[r²SCAN] rhombohedral Ca1 F6 Ni1 (space group R-3, no. 148): formation energy = -2.7 eV/atom